Simulation summary

r2SCAN+DMFT at 600 K with a fixed double counting, paramagnetic gives GdNi2Ga (space group Pmma) (double counting: fixed, bands: r2scan, kelvin: 600) a paramagnet's gap by DMFT of 0.0 eV and a mass enhancement by DMFT of 1.18. PBEsol+DMFT at 600 K with a fixed double counting, paramagnetic gives Bi2Pd3S2 (space group I2_13, #199) a paramagnet's gap by DMFT of 0.0 eV, a mass enhancement by DMFT of 1.02, an electronic heat capacity coefficient γ by DMFT, per formula unit of 4.3 mJ/(mol K²), a largest instantaneous local moment along one axis by DMFT of 0.81 μB and a paramagnet's largest lasting local moment along one axis by DMFT of 0.00 μB. r2SCAN+DMFT at 600 K with a fixed double counting, paramagnetic gives Mo3NiB3 (space group Cmcm) a paramagnet's gap by DMFT of 0.0 eV, a mass enhancement by DMFT of 1.12, an electronic heat capacity coefficient γ by DMFT, per formula unit of 6.2 mJ/(mol K²), an instantaneous local moment by DMFT of 1.718 μB and a lasting local moment by DMFT of 0.05 μB. PBEsol+DMFT at 600 K with a fixed double counting, paramagnetic gives Mn2Co3Si (space group P63/mmc) (double counting: fixed, bands: pbesol, kelvin: 600) a paramagnet's gap by DMFT of 0.0 eV, a paramagnet's largest lasting local moment along one axis by DMFT of 3.47 μB and a largest instantaneous local moment along one axis by DMFT of 3.65 μB. r2SCAN+DMFT at 600 K with a fixed double counting, paramagnetic predicts that Mn5Ir (space group Cmmm) (double counting: fixed, bands: r2scan, kelvin: 600) has a paramagnet's gap by DMFT of 0.0 eV, a paramagnet's largest lasting local moment along one axis by DMFT of 2.82 μB and a largest instantaneous local moment along one axis by DMFT of 3.23 μB. r2SCAN+DMFT at 600 K with a fixed double counting, paramagnetic gives Ru8Zn2Bi6O27 (space group C2, #5) (double counting: fixed, bands: r2scan, kelvin: 600) a paramagnet's gap by DMFT of 0.0 eV, a paramagnet's largest lasting local moment along one axis by DMFT of 0.98 μB and a largest instantaneous local moment along one axis by DMFT of 1.75 μB. r2SCAN+DMFT at 600 K with a fixed double counting, paramagnetic predicts that orthorhombic NiTiSi has a paramagnet's gap by DMFT of 0.0 eV, a largest instantaneous local moment along one axis by DMFT of 1.60 μB and a paramagnet's largest lasting local moment along one axis by DMFT of 0.08 μB. PBEsol+DMFT at 600 K with a fixed double counting, paramagnetic gives Co17Hf2 (space group R-3m, #166) a paramagnet's gap by DMFT of 0.0 eV, a mass enhancement by DMFT of 2.04, an electronic heat capacity coefficient γ by DMFT, per formula unit of 299.9 mJ/(mol K²), a largest instantaneous local moment along one axis by DMFT of 1.63 μB and a paramagnet's largest lasting local moment along one axis by DMFT of 0.86 μB. PBEsol+DMFT at 600 K with a fixed double counting, paramagnetic gives Pd3S (space group Cmcm) a paramagnet's gap by DMFT of 0.0 eV, a mass enhancement by DMFT of 1.09, an electronic heat capacity coefficient γ by DMFT, per formula unit of 2.0 mJ/(mol K²), a largest instantaneous local moment along one axis by DMFT of 0.77 μB and a paramagnet's largest lasting local moment along one axis by DMFT of 0.00 μB. PBEsol+DMFT at 600 K with a fixed double counting, paramagnetic gives Co6Y12Li (space group Im-3, #204) a paramagnet's gap by DMFT of 0.0 eV, a mass enhancement by DMFT of 1.11, an electronic heat capacity coefficient γ by DMFT, per formula unit of 61.0 mJ/(mol K²), a largest instantaneous local moment along one axis by DMFT of 1.42 μB and a paramagnet's largest lasting local moment along one axis by DMFT of 0.13 μB. r2SCAN+DMFT at 600 K with a fixed double counting, paramagnetic gives V3Sr4O10 (space group I4/mmm, #139) (double counting: fixed, bands: r2scan, kelvin: 600) a paramagnet's gap by DMFT of 0.0 eV, a paramagnet's largest lasting local moment along one axis by DMFT of 0.54 μB and a largest instantaneous local moment along one axis by DMFT of 1.61 μB. r2SCAN+DMFT at 600 K with a fixed double counting, paramagnetic gives Heusler Co2FeIn (space group Fm-3m) a paramagnet's gap by DMFT of 0.0 eV, a largest instantaneous local moment along one axis by DMFT of 2.87 μB and a paramagnet's largest lasting local moment along one axis by DMFT of 2.68 μB. PBEsol+DMFT at 600 K with a fixed double counting, paramagnetic predicts that Ni2Fe5 (space group I4/mmm, #139) (double counting: fixed, bands: pbesol, kelvin: 600) has a paramagnet's gap by DMFT of 0.0 eV, a paramagnet's largest lasting local moment along one axis by DMFT of 1.96 μB and a largest instantaneous local moment along one axis by DMFT of 2.47 μB. PBEsol+DMFT at 600 K with a fixed double counting, paramagnetic predicts that Cr2CdS4 thiospinel has a paramagnet's gap by DMFT of 1.4 eV, a largest instantaneous local moment along one axis by DMFT of 3.36 μB and a lasting local moment by DMFT of 3.15 μB. Experiment gives it an optical gap of 1.57 eV (spinel, optical measurements). r2SCAN+DMFT at 600 K with a fixed double counting, paramagnetic predicts that TiYSi (space group P4/nmm, #129) has a paramagnet's gap by DMFT of 0.0 eV, a mass enhancement by DMFT of 1.20, an electronic heat capacity coefficient γ by DMFT, per formula unit of 9.2 mJ/(mol K²), an instantaneous local moment by DMFT of 1.624 μB and a lasting local moment by DMFT of 0.28 μB. PBEsol+DMFT at 600 K with a fixed double counting, paramagnetic gives MnFe7 (space group I4/mmm) a paramagnet's gap by DMFT of 0.0 eV, a largest instantaneous local moment along one axis by DMFT of 3.37 μB and a paramagnet's largest lasting local moment along one axis by DMFT of 3.06 μB.